First-principles data

r2SCAN with spin–orbit coupling run on K2SiO2(NH2)2 (No. 14) finished: valence spin splitting = 0.00 meV, valence spin splitting coefficient α = 0.00 eV Å, conduction spin splitting = 0.00 meV, conduction spin splitting coefficient α = 0.00 eV Å
r2SCAN with spin–orbit coupling run on CsBeUN3 (P21/m) finished: valence spin splitting = 0.00 meV, valence spin splitting coefficient α = 0.00 eV Å, conduction spin splitting = 0.00 meV, conduction spin splitting coefficient α = 0.00 eV Å
r2SCAN with spin–orbit coupling run on C15H13N3 (P21) finished: valence spin splitting = 0.00 meV, conduction spin splitting = 0.00 meV
r2SCAN with spin–orbit coupling run on C5H5ClN2 (No. 14) finished: valence spin splitting = 0.00 meV, valence spin splitting coefficient α = 0.00 eV Å, conduction spin splitting = 0.00 meV, conduction spin splitting coefficient α = 0.00 eV Å
r2SCAN with spin–orbit coupling run on Sr3La2UAs6 (No. 12) finished: valence spin splitting = 0.00 meV, valence spin splitting coefficient α = 0.00 eV Å, conduction spin splitting = 0.00 meV, conduction spin splitting coefficient α = 0.00 eV Å
r2SCAN with spin–orbit coupling run on C4H5ON2Br (No. 2) finished: valence spin splitting = 0.00 meV, valence spin splitting coefficient α = 0.00 eV Å, conduction spin splitting = 0.00 meV, conduction spin splitting coefficient α = 0.00 eV Å
r2SCAN with spin–orbit coupling run on SrCa2ZnSe4 (No. 63) finished: valence spin splitting = 0.00 meV, valence spin splitting coefficient α = 0.00 eV Å, conduction spin splitting = 0.00 meV, conduction spin splitting coefficient α = 0.00 eV Å
r2SCAN with spin–orbit coupling run on Cs2HfI2Br4 (I4/mmm) finished: valence spin splitting = 0.00 meV, valence spin splitting coefficient α = 0.00 eV Å, conduction spin splitting = 0.00 meV, conduction spin splitting coefficient α = 0.00 eV Å
r2SCAN with spin–orbit coupling run on YScIn2O6 (No. 146) finished: valence spin splitting = 17 meV, conduction spin splitting = 0.00 meV
r2SCAN with spin–orbit coupling run on AlSCl (No. 29) finished: valence spin splitting = 45 meV, conduction spin splitting = 0.00 meV
r2SCAN with spin–orbit coupling run on C9H19ClN2O2S2Si (Pc) finished: valence spin splitting = 1 meV, conduction spin splitting = 0.00 meV
r2SCAN with spin–orbit coupling run on TlLaI (No. 164) finished: valence spin splitting = 0.00 meV, valence spin splitting coefficient α = 0.00 eV Å, conduction spin splitting = 0.00 meV, conduction spin splitting coefficient α = 0.00 eV Å
r2SCAN with spin–orbit coupling run on Mg5(BO3)3F (No. 62) finished: valence spin splitting = 0.00 meV, valence spin splitting coefficient α = 0.00 eV Å, conduction spin splitting = 0.00 meV, conduction spin splitting coefficient α = 0.00 eV Å
r2SCAN with spin–orbit coupling run on trigonal caesium nitrate finished: valence spin splitting = 2 meV, conduction spin splitting = 0.00 meV
r2SCAN with spin–orbit coupling run on RbBiGeS4 (P21/c) finished: valence spin splitting = 0.00 meV, valence spin splitting coefficient α = 0.00 eV Å, conduction spin splitting = 0.00 meV, conduction spin splitting coefficient α = 0.00 eV Å
r2SCAN with spin–orbit coupling run on C7H8BBrO3 (No. 2) finished: valence spin splitting = 0.00 meV, valence spin splitting coefficient α = 0.00 eV Å, conduction spin splitting = 0.00 meV, conduction spin splitting coefficient α = 0.00 eV Å